First-principles data

Calculations on Ba2Sc2O5 (P4/mmm) (at 9 GPa) with LDA yield a computed E_g (direct) of 1.538 eV. Calculations on Ge1 O8 Si1 Ti2 (I-4) (fixed Hf2GeSiO8 cell) with TASK yield a computed E_g (direct) of 3.026 eV. With r2SCAN+D3(BJ), we obtain for S2 Se2 Sn1 Ti1 (P-3m1) a computed E_g (direct) of 0.488 eV. Calculations on Au2 F6 Ti1 (P-31m) with DD-PBE0 yield a computed E_g (direct) of 2.565 eV. Calculations on C24H16S2 (P21/c) with HSE06+D3 yield a computed E_g (direct) of 2.638 eV and a hole effective mass m_h* harmonically averaged over directions of 2.369 mₑ. Calculations on Cl2 H1 K1 (R-3m) (fixed KHBr2 cell) with HSE06 yield a computed E_g (direct) of 6.249 eV, a Voigt–Reuss–Hill shear modulus of 2.72 GPa, a Hill-averaged Young's modulus of 6.52 GPa, a C11 of 6.43 GPa, a C12 of 1.50 GPa and a C13 of 0.96 GPa. With HSE06, we obtain for As3 Be4 Na1 (R-3m) a computed E_g (direct) of 2.337 eV. Calculations on Al6BAs7 (R3m) with MS2 yield a computed E_g (direct) of 0.878 eV. With r2SCAN-L, we obtain for Al6 As1 N2 P3 (Cm) a computed E_g (direct) of 0.720 eV. Calculations on BaTi2O5 (barium dititanate) (C2/m) with PBEsol yield a computed E_g (direct) of 2.374 eV. Calculations on Cd3 Se5 Te1 Zn3 (P3m1) with GLLB-SC yield a computed E_g (direct) of 1.003 eV. Calculations on B4P3As (P3m1) (+2.4% shear strain between [11-20] and [1-100]) with evGW0@r2SCAN yield a computed E_g (direct) of 3.173 eV. Calculations on Be1 P1 Sb1 Sn1 (Cc) with HSE06 yield a computed E_g (direct) of 0.890 eV, a Voigt–Reuss–Hill shear modulus of 44.77 GPa, a Hill-averaged Young's modulus of 109.3 GPa, a ν_VRH of 0.221, a longitudinal sound velocity v_l (polycrystalline) of 5.013 km/s and an aggregate shear-wave velocity V_S of 3.000 km/s. With LDA, we obtain for F6 Ge4 Te1 (R3) a computed E_g (direct) of 1.422 eV. Calculations on Ag1 Al1 Ba2 O4 (P4/mmm) with AM05 yield a computed E_g (direct) of 2.139 eV. Calculations on Hf1 Pt2 S8 Sn1 (P2/m) with r2SCAN+D3(BJ) yield a computed E_g (direct) of 1.245 eV.